[hybrid DFT (HSE06)] Ni₇Mn in Fm3̄m, (001)-plane biaxial strain: -2.25%: theoretical energy gap = 0.00 eV
[MGGAC] CsSbO₂ in C2/c: theoretical energy gap = 3.05 eV
[HISS] In3Al2N3P2 in R3m, on the lattice of Ga3Al2N3P2: theoretical energy gap = 0.00 eV
[hybrid DFT (HSE06)] MgCa₂O₃ in P3̄m1: theoretical energy gap = 5.74 eV
[DFT-PBEsol] BiIn₂SbS₆ in Pmn2₁: theoretical energy gap = 1.30 eV
[evGW@r2SCAN] In₂CsClBr₂ in I4/mmm: theoretical energy gap = 3.76 eV
[r2SCANh] gallium nitride in P4₂/mnm: theoretical energy gap = 3.02 eV [observed: GaN (wurtzite, P63mc): band gap 3.42 eV]
[DD-r2SCANH+SOC] Lu₃LaN₂Se₂F₂ in Cm, (010)-plane biaxial strain: +1%: theoretical energy gap = 2.90 eV
[HSEsol] C49 TiSi2 in Cmcm: theoretical energy gap = 0.00 eV [observed: band gap 0 eV (C49, metallic, no gap)]
[HISS] MoPt in Pmma, +2.4% shear strain between [010] and [001]: theoretical energy gap = 0.00 eV
[hybrid DFT (HSE06)] La₃O₂S in P3̄m1: theoretical energy gap = 0.00 eV
[r2SCAN+D3(BJ)] Cu₂Zr₂GeSiP₂ in P4̄m2: theoretical energy gap = 0.00 eV